First-principles data

1. a Σ17(410) grain boundary in Mo with O in hole 1 and O in hole 2 and O for its roomy atom: PET-MAD (a learned potential) grain boundary segregation energy per defect -2.32 eV, excess volume 0.970 angstrom
2. a Σ19(331) grain boundary in Ir: LDA (SIESTA, unrelaxed, minimal basis) area-specific resistance 0.3465 fΩ m²
3. O on Ru(0001) exposed to 100 L O2 at 300 K: PET-MAD (a learned potential) chemisorption energy of the last oxygen atoms added -2.10 eV, average E_ads of O -3.04 eV
4. As migration along the Si⁰–Si²⁺–O path at the Si(111)/SiO2 interface (model A, entry 8, Si–Si distance 2.41 Å, Si–O–Si angle 130°): HSE06 hybrid DFT formation energy E_f relative to the atom in bulk crystalline Si 1.56 eV, E_final − E_initial for the jump 1.21 eV, diffusion barrier 1.54 eV
5. Σ19(331) grain boundary in Cu with a vacancy at the tight site (2× supercell): LDA (CP2K, unrelaxed, minimal basis) area-specific resistance 0.3154 fΩ m²
6. chemisorbed O on 1 ML Pd/Ru(0001) strained by +1%: PET-MAD (a learned potential) Ead of O at 1/4 ML coverage -1.81 eV, differential O chemisorption energy (1/4 → 1/2 ML) -1.13 eV, adsorption energy of oxygen on increasing the coverage from 1/2 to 1 ML 0.106 eV, out-of-plane O vibration frequency at 1/4 monolayer 455 cm⁻¹
7. a Σ11(113) grain boundary in Ir with Si for its roomy atom: r2SCAN (our DFT code, on a learned potential's structure) area-specific resistance 1.083 fΩ m²
8. oxygen on a monolayer of Zn on Re(0001): the mean of r2SCAN and BEEF-vdW Ead of O at 1/4 ML coverage -1.98 eV, differential O chemisorption energy (1/4 → 1/2 ML) -1.64 eV, adsorption energy of oxygen on increasing the coverage from 1/2 to 1 ML 0.252 eV, Δφ(θ = 1/4 ML) 0.68 eV, out-of-plane O vibration frequency at 1/4 monolayer 389 cm⁻¹, energy to exchange the top two layers with adsorbed oxygen 0.35 eV atom⁻¹
9. (10-13) grain boundary in Ru with S substituted at the large-volume site: r2SCAN (our DFT code, on a learned potential's structure, coarse mesh) grain boundary segregation energy per defect -0.789 eV, EGB 0.329 J m⁻²
10. chemisorbed O on 1 ML Pt/Au(111) strained by +2%: r2SCAN (our DFT code, four layers) Ead of O at 1/4 ML coverage -1.94 eV, Δφ(θ = 1/4 ML) -0.06 eV
11. Σ5(210) grain boundary in Rh with P at interstitial site 1 and a vacancy at the loose site: LDA (CP2K, on a learned potential's structure) area-specific resistance 0.7542 fΩ m²
12. O on Pt(111) exposed to 300 L O2 at 600 K: kinetic Monte Carlo on BEEF-vdW (VASP) coverage of adsorbed oxygen 0.028 ML
13. Si-site In at the junction of amorphous Ti0.50Si0.50 with Si (wide sample no. 10, plane 1, site no. 1, local environment: 1 Ti, 4 Si): HSE06 (VASP, unrelaxed) segregation energy relative to the bulk -0.852 eV, shift in the Schottky barrier for electrons 0.0946 eV
14. As substituting for Si in the film (site 1, 2 Ti and 4 Si neighbors) of the amorphous Ti0.50Si0.50/Si contact (wide sample 4): HSE06 with spin–orbit coupling segregation energy relative to the bulk -1.47 eV, shift in the Schottky barrier for electrons 0.057 eV
15. Σ3(111) grain boundary in W with H at interstitial site 1: LDA (CP2K, on a learned potential's structure) area-specific resistance 1.590 fΩ m²
16. oxygen on a monolayer of Al on Re(0001): the mean of r2SCAN and BEEF-vdW Ead of O at 1/4 ML coverage -4.58 eV, differential O chemisorption energy (1/4 → 1/2 ML) -4.27 eV, adsorption energy of oxygen on increasing the coverage from 1/2 to 1 ML -4.75 eV, Δφ(θ = 1/4 ML) 0.46 eV, out-of-plane O vibration frequency at 1/4 monolayer 473 cm⁻¹, energy to exchange the top two layers with adsorbed oxygen 1.1 eV atom⁻¹